Ra2Sr4NiPdO10 (#12); DFT (PBEsol); mean Pd–neighbor distance (6 nearest neighbors) 2.023 Å; mean Ni–neighbor distance (6 nearest neighbors) 1.935 Å
YIr2GaSi (#129); r2SCAN meta-GGA; ΔHf -1.0 eV atom⁻¹